The reaction [C2H5O]* + HfCp(NMe2)3 → NMe2* + [C2H5O]Hf(C5H5)(NMe2)2 (HfCp(NMe2)3 = (cyclopentadienyl)tris(dimethylamido)hafnium) at a full inhibitor layer of ethanol (bound by EtOH + OH* → C2H5O* + H2O; 5.9 per nm²) on amorphous HfO2 with 6.7 OH per nm² (1.19 nm² cell, gas at 10 Pa) was studied in transition-state theory on r2SCAN+rVV10 (remark: not checked against measurements; a higher saddle may lie on the way; from a constrained structure, not a true saddle; in the adsorbed product the ligand only bridges to the surface; one patch of a glass that a learned potential made; the constraint may raise the top; with estimated vibrations), where its log10 of the net rate per site in s⁻¹, ignoring competing reactions (150 °C) equals -36.8, its log10 of the net rate per site in s⁻¹, ignoring competing reactions (250 °C) equals -31.2 and its log10 of the net rate per site in s⁻¹, ignoring competing reactions (350 °C) equals -27.3.
Within ωB97X-D3(BJ), gaseous CoOI (name: iodooxocobalt) is found to have a Co-O distance of 1.617 Å, a Co-I distance of 2.443 Å and a I-Co-O angle of 180 degrees.
Within DFT (r2SCAN), monoclinic Hf0.5Zr0.5O2, space group P21/c, with Ti substituted on 6.25% of the cation sublattice (εxx = εyy = +1% referred to the polar phase's (001) plane, this phase's own lowest-energy orientation, one SQS realization, Hf15Zr15Ti2O64) (remark: not checked against measurements) is found to have a shortest edge of the pseudocubic cell of 5.081 Å, a middle edge of the pseudocubic cell of 5.237 Å and a longest edge of the pseudocubic cell of 5.318 Å.
The etch step *TaCl + *Cl → TaCl2(g) (the Ta is an adatom, and takes Cl from the terrace) on Ta(110) with 3.3 Cl per nm² on its terrace (1.23 nm² cell) was studied in rev-vdW-DF2//r2SCAN+rVV10 (remark: not checked against measurements; the open-shell product is less sure), where its reaction energy (to the separated products) equals 5.53 eV and its desorption energy of the gaseous product equals 5.68 eV.
Within PBE0-D3(BJ)//ωB97X-D3(BJ), gaseous SiClBr (name: bromochlorosilylene) is found to have a vertical ionization energy of 9.70 eV and an adiabatic ionization energy of 9.27 eV.
A Ga atom (bonded to 4 O; 3.47 Å from the defect) at an O vacancy holding two H (charge 0; as two H on metals; the missing O was bonded to 2 In, 1 Ga and 1 Zn; nearest metals In at 1.6 Å, Ga at 1.8 Å, Zn at 2.7 Å, In at 3.3 Å and Ga at 3.8 Å) in amorphous phase of In-Ga-Zn-O with 1:3:2 cation stoichiometry was studied in HSE06 on r2SCAN geometries (remark: such values missed their lab check; a learned potential made the glass; the structure isn't a minimum in HSE06; includes a lasting rearrangement of the glass; the sign means little, as η is near 1), where its quadrupole coupling C_Q of ⁷¹Ga equals -11.7 MHz.
Within DFT (LDA), Ruddlesden-Popper-type Ba2ZrO4 ((001) film at -2% biaxial strain, space group Cmce, the ideal Ruddlesden-Popper cell's axes a ≤ b) (remark: the same calculation in r2SCAN+rVV10 missed its lab check; r2SCAN+rVV10 missed a lab check of how strain shifts anatase's soft mode) is found to have a soft-mode frequency along a of 116 cm-1, a soft-mode frequency along b of 116 cm-1, a soft-mode frequency along c of 160 cm-1, a soft-mode share of the ionic permittivity along a of 0.28, a soft-mode share of the ionic permittivity along b of 0.28 and a soft-mode share of the ionic permittivity along c of 0.50.
Within HSE06 on r2SCAN+rVV10 geometries, baddeleyite-type (P21/c) ZrO2 with Ge substituting 3.12% of the cations and uncompensated vacancies on 3.12% of the O sites (zero pressure, one Zr31GeO62 SQS) (remark: not checked against measurements) is found to have an energy relative to the polar Pca21 phase of -52.1 meV per formula unit.